* Ru7Ni3 [P-6m2, hexagonal]: PBEsol atomic volume 12.6 Å3/atom
* PdSeBr [C2/m, monoclinic], keeping the PdSBr lattice: r2SCAN+rVV10 mean NN distance 2.423 angstrom, average Se-site bond length (3 nearest neighbors) 2.394 angstrom
* Ti3S3Se2Te [P3m1, trigonal]: r2SCAN+D3(BJ) atomic volume 21.3 Å3/atom
* AgPbSeF [P4/nmm, tetragonal], (001) biaxial strain, ε∥ = +2%, ε⊥ = 0: r2SCAN+rVV10 theoretical Eg (direct) 1.804 eV
* Bi2Sb4SeTe8 [Cm], +2.4% biaxial strain in the (001) plane: TPSSh theoretical Eg (direct) 0.459 eV
* Hf3ZrRu4 [C2/m, monoclinic]: r2SCAN atomic volume 17.0 Å3/atom
* Mg2GaVO6 [R3, rhombohedral]: PBEsol bulk elastic modulus 162 GPa
* CaCu3Si2 [P63/mmc]: BEEF-vdW (remark: doubtful: it includes the strain energy of another functional's geometry) relative total energy (P6/mmm phase taken as zero) -29.91 meV per atom
* ZrPtS4 [P2/m, monoclinic], uniaxial [001] strain of -0.5%: TPSSh theoretical VBM–CBM gap 1.27 eV
* Mg4ZnCdSe6 [C2]: r2SCAN hole effective mass (harmonic mean over directions) 0.438 mₑ, median optical transition energy 5.624 eV
* Ge2Si11C [Imm2, orthorhombic]: PET-OMat-S (machine-learned potential) θD^el 563.4 K
* CsMnBr3 [P63/mmc], -1% biaxial strain in the (0001) plane: PBEsol+U (remark: not the ground state) magnetic moment 1.00 μB per atom
* Sc3GaO [C2/c, monoclinic]: BEEF-vdW (remark: doubtful: it includes the strain energy of another functional's geometry) relative total energy (Pm-3m phase taken as zero) 91.89 meV per atom
* AuSnCo6In4 [P3m1, trigonal]: MACE-MPA-0 (machine-learned potential) atomic volume 16.6 Å3/atom
* HfNbCoSi2 [C2/m, monoclinic], (010) in-plane biaxial strain of +1.5%: PBEsol theoretical VBM–CBM gap 0.00 eV
* SnF4 [C2/c, monoclinic], pressure: 2 GPa: HSE06+D3 lowest optical-branch frequency at the BZ center (negative for an imaginary mode) 123.7 cm⁻¹